Calculated properties

BaZrAg2Sb4 (space group P4mm) by GGA-PBEsol (remark: doubtful) → DOS within ~0.4 eV of E$_{F}$ 0.359 states/eV per atom
HfTi2NbN4 (space group P3m1) by GGA-PBEsol → DOS within ~0.4 eV of E$_{F}$ 0.398 states/eV per atom
hexagonal ZrCo$_{6}$Si$_{5}$Ge (space group P6mm) by RPBE (remark: doubtful: the average over energy may be far from the value at the Fermi level itself, and can even change the other way) → DOS within ~0.4 eV of E$_{F}$ 0.602 states/eV per atom
fluorite-type Al2Cu (space group Fm-3m) by TPSS → DOS within ~0.4 eV of E$_{F}$ 0.279 states/eV per atom
In2GaSb3 (space group P3m1) by GGA-PBEsol (remark: doubtful) → DOS within ~0.4 eV of E$_{F}$ 0.054 states/eV per atom
cubic AgSe (space group F$\bar{4}$3m), Cd on the Ag site (Cd$_{\mathrm{Ag}}$), 1-in-16 replacement by GGA-PBE → DOS within ~0.4 eV of E$_{F}$ 0.829 states/eV per atom
MoN (space group P63/mmc), neutral N vacancy, 32-atom cell by LAK → DOS within ~0.4 eV of E$_{F}$ 0.410 states/eV per atom
HfZrN2 (space group P-6m2), C substituting for N (next to 6 Hf), 16.7% C by GGA-PBEsol → DOS within ~0.4 eV of E$_{F}$ 0.263 states/eV per atom
hexagonal NbMoN$_{2}$ (space group P$\bar{6}$m2), Sb on the Mo site (Sb$_{\mathrm{Mo}}$), 1-in-9 replacement by GGA-PBEsol → DOS within ~0.4 eV of E$_{F}$ 0.356 states/eV per atom
hexagonal Fe$_{6}$GaBi (space group P$\bar{6}$m2), neutral Fe vacancy defect (v$_{\mathrm{Fe}}$) (site 2 of 2), 24 atoms per supercell by GGA-PBEsol → DOS within ~0.4 eV of E$_{F}$ 0.825 states/eV per atom, spin polarisation near the Fermi level -24.66 %, M$_{tot}$ per cell 38.46 Bohr magnetons, maximum spin magnetic moment on a single atom 2.374 Bohr magnetons
AlB2-type ZrB$_{2}$ (space group P6/mmm), C on the B site (C$_{\mathrm{B}}$), 1-in-16 replacement by r²SCAN → DOS within ~0.4 eV of E$_{F}$ 0.138 states/eV per atom
hexagonal TaP (space group P$\bar{6}$m2), Te on the P site (Te$_{\mathrm{P}}$), 5.56% Te doping, -1.2% biaxial strain in the (0001) plane by GGA-PBE (remark: doubtful: the k-mesh, or the interpolation on it, may be too coarse) → DOS within ~0.4 eV of E$_{F}$ 0.168 states/eV per atom
trigonal TiMo$_{3}$CN$_{3}$ (space group P3m1), neutral Mo vacancy defect (v$_{\mathrm{Mo}}$) (site 3 of 3), 32 atoms per supercell by GGA-PBE → DOS within ~0.4 eV of E$_{F}$ 0.357 states/eV per atom
monoclinic Ga$_{3}$Al$_{2}$AsSb$_{4}$ (space group Cm), neutral Sb vacancy defect (v$_{\mathrm{Sb}}$) (site 3 of 4), 30 atoms per supercell by r²SCAN (remark: doubtful) → DOS within ~0.4 eV of E$_{F}$ 0.125 states/eV per atom
WC-type TaN, Sb on the Ta site (Sb$_{\mathrm{Ta}}$), 1-in-18 replacement by optB88-vdW → DOS within ~0.4 eV of E$_{F}$ 0.060 states/eV per atom
face-centered cubic Ru, neutral N in an interstitial position (N$_{\mathrm{i}}$), 27 atoms per supercell by GGA-PBE → DOS within ~0.4 eV of E$_{F}$ 0.960 states/eV per atom